First-principles data

Task: estimate the r2SCAN+rVV10 result for ZrSiSe(001) (P4/nmm) on top of ZnWO4(110) (P2/c) (remark: this method failed a lab check: work of separation).
Answer: ideal work of separation (W_sep) 0.28 J/m^2

Q: What does r2SCAN+rVV10 give for R-3m Sb(0001) on I4/mmm Sr3Ti2O7(001)?
A: The shortest interatomic distance across the interface is 3.47 Å and the interface dipole is 0.65 eV.